We ran r2SCAN on the 12 In atoms in amorphous InZnO_x (In/Zn = 1/5) (defect-free, melt-quenched sample 4) (remark: not checked against measurements; a learned potential made the glass) and found that its initial-state In 1s core-electron binding energy (CEBE) relative to the mean of all In atoms, averaged across the 10 with bonds to 5 O is 0.05 eV.
When the 18 In atoms in amorphous 1:1:2 indium-gallium-zinc oxide (defect-free, melt-quenched sample 7) is calculated with r2SCAN (remark: not checked against measurements; a learned potential made the glass), the initial-state In 1s core-electron binding energy (CEBE) relative to the mean of all In atoms, averaged across the 6 with bonds to 5 O is 0.16 eV and the initial-state In 1s core-electron binding energy (CEBE) relative to the mean of all In atoms, averaged across the 11 with bonds to 6 O is -0.12 eV.